DFT (r2SCAN) gives Sc5Au4Zn (P4/mmm, #123) a ⟨q_Bader⟩(Sc) of 1.62 e, a ⟨q_Bader⟩(Au) of -1.70 e and a ⟨q_Bader⟩(Zn) of -1.30 e.
DFT (r2SCAN) gives La2MgAl (Fm-3m) a ⟨q_Bader⟩(La) of 0.92 e, a ⟨q_Bader⟩(Mg) of -0.05 e and a ⟨q_Bader⟩(Al) of -1.78 e.
DFT (r2SCAN) predicts that La3Pd4Ga2 (C2/m, #12) has a ⟨q_Bader⟩(La) of 1.49 e, a ⟨q_Bader⟩(Pd) of -1.08 e and a ⟨q_Bader⟩(Ga) of -0.08 e.
DFT (r2SCAN) predicts that Ta4Nb4Mo3 (C2/m, #12) has a ⟨q_Bader⟩(Ta) of 0.10 e, a ⟨q_Bader⟩(Nb) of 0.31 e and a ⟨q_Bader⟩(Mo) of -0.55 e.
r2SCAN+rVV10 gives Rb3Se2S (P-62m, #189) a ⟨q_Bader⟩(Rb) of 0.79 e, a ⟨q_Bader⟩(Se) of -0.79 e and a ⟨q_Bader⟩(S) of -0.80 e.
DFT (r2SCAN) gives Ni5Te4 (I4/m, #87) a ⟨q_Bader⟩(Ni) of 0.09 e and a ⟨q_Bader⟩(Te) of -0.11 e.
r2SCAN+U gives VBO3 (P21/m, #11) a ⟨q_Bader⟩(V) of 2.01 e, a ⟨q_Bader⟩(B) of 2.42 e and a ⟨q_Bader⟩(O) of -1.47 e.
DFT (r2SCAN) predicts that Tb4PdGa12 (Im-3m, #229) has a ⟨q_Bader⟩(Tb) of 1.41 e, a ⟨q_Bader⟩(Pd) of -0.84 e and a ⟨q_Bader⟩(Ga) of -0.40 e.
DFT (r2SCAN) predicts that AgRuF6 (F-43m, #216) has a ⟨q_Bader⟩(Ag) of 0.88 e, a ⟨q_Bader⟩(Ru) of 2.50 e and a ⟨q_Bader⟩(F) of -0.56 e.
r2SCAN+U predicts that Cs2Np2(PO4)F7 (P21/c, #14) has a ⟨q_Bader⟩(Cs) of 0.93 e, a ⟨q_Bader⟩(Np) of 2.83 e, a ⟨q_Bader⟩(P) of 3.88 e, a ⟨q_Bader⟩(O) of -1.51 e and a ⟨q_Bader⟩(F) of -0.76 e.
DFT (r2SCAN) gives Rb4MgF6 (R-3c, #167) a ⟨q_Bader⟩(Rb) of 0.89 e, a ⟨q_Bader⟩(Mg) of 1.78 e and a ⟨q_Bader⟩(F) of -0.89 e.
r2SCAN+U+rVV10 gives CuBr2 (C2/m, #12) a ⟨q_Bader⟩(Cu) of 0.81 e and a ⟨q_Bader⟩(Br) of -0.40 e.